Within r2SCAN with semicore states, a Ga atom (bonded to 5 O at 1.88 to 1.94 Å) in amorphous In-Ga oxide (In:Ga = 1:2) (defect-free, quenched sample 4) (remark: such values missed their lab check; a learned potential made the glass) is found to have a ⁷¹Ga quadrupolar coupling constant C_Q of 9.4 MHz.

Within r2SCAN, a Ga atom (bonded to 5 O; 3.64 Å from the defect) at an O vacancy holding one H (charge +1; as H on metal; the missing O was bonded to 2 Ga and 1 Zn; nearest metals Ga at 1.7 Å, Ga at 2.2 Å, Zn at 2.7 Å, Ga at 2.9 Å and Ga at 3.5 Å) in amorphous In-Ga-Zn-O (In:Ga:Zn = 1:4:1) (remark: such values missed their lab check; a learned potential made the glass) is found to have a ⁷¹Ga quadrupolar coupling constant C_Q of 17.9 MHz and a quadrupolar asymmetry of 0.80.

A Ga atom (bonded to 4 O; 3.84 Å from the defect) at an O vacancy (charge +2; the missing O was bonded to 3 Ga; nearest metals Ga at 1.8 Å, Ga at 2.3 Å, Ga at 2.4 Å, Ga at 2.5 Å and In at 3.5 Å) in amorphous In-Ga oxide (In:Ga = 1:5) was studied in LAK on r2SCAN geometries (remark: such values missed their lab check; a learned potential made the glass), where its ⁷¹Ga quadrupolar coupling constant C_Q equals -16.6 MHz.

A Ga atom (bonded to 4 O at 1.77 to 1.90 Å) in amorphous-phase Ga2O3 (quenched sample no. 8, free of defects) was studied in LAK on r2SCAN geometries (remark: such values missed their lab check; a learned potential made the glass), where its ⁷¹Ga quadrupolar coupling constant C_Q equals 20.1 MHz.

Within LAK on r2SCAN geometries, a Ga atom (bonded to 4 O; to 5 O without the defect; 2.40 Å from the defect) at an O vacancy (charge +2; the missing O was bonded to 1 In and 2 Ga; nearest metals Ga at 2.4 Å, In at 2.5 Å, Ga at 3.4 Å, In at 3.4 Å and Ga at 3.4 Å) in amorphous In-Ga-Zn oxide (In:Ga:Zn = 2:3:1) (remark: such values missed their lab check; a learned potential made the glass; includes a lasting rearrangement of the glass) is found to have a ⁷¹Ga quadrupolar coupling constant C_Q of 20.4 MHz.

A Ga atom (with a share of the trapped electrons; neighbours O at 1.85, 1.90 and 1.95 Å; nearest metal Ga at 2.39 Å; 1.49 Å from the defect) at an O vacancy (charge 0; the missing O was bonded to 3 Ga; nearest metals Ga at 1.5 Å, Ga at 1.6 Å, Ga at 2.8 Å, Ga at 3.1 Å and Ga at 3.7 Å) in amorphous ternary oxide containing gallium and zinc in a mole ratio of 5 to 1 was studied in LAK on r2SCAN geometries (remark: such values missed their lab check; a learned potential made the glass), where its ⁷¹Ga quadrupolar coupling constant C_Q equals -29.3 MHz and its quadrupolar asymmetry equals 0.58.

Within LAK on r2SCAN geometries, a Ga atom (bonded to 4 O; 3.25 Å from the defect) at an O vacancy with two H 3.4 and 5.8 Å away (charge +2; as one H on metal and a hydroxyl; the missing O was bonded to 2 Ga and 1 Zn; the metals nearest to the vacant site are Ga at 1.7 Å, Ga at 2.0 Å, Zn at 2.2 Å, Ga at 3.3 Å and Zn at 3.4 Å) in amorphous ternary oxide containing gallium and zinc in a mole ratio of 2 to 1 (remark: such values missed their lab check; a learned potential made the glass; includes a lasting rearrangement of the glass) is found to have a ⁷¹Ga quadrupolar coupling constant C_Q of 4.7 MHz.

A Ga atom (bonded to 4 O; 3.70 Å from the defect) at an O vacancy (charge +2; the missing O was bonded to 1 Ga and 3 Zn; nearest metals Ga at 2.2 Å, Zn at 2.7 Å, Zn at 2.8 Å, Zn at 2.8 Å and Zn at 3.1 Å) in amorphous ternary oxide containing gallium and zinc in a mole ratio of 1 to 1 was studied in HSE06 on r2SCAN geometries (remark: such values missed their lab check; a learned potential made the glass; includes a lasting rearrangement of the glass), where its ⁷¹Ga quadrupolar coupling constant C_Q equals -15.0 MHz.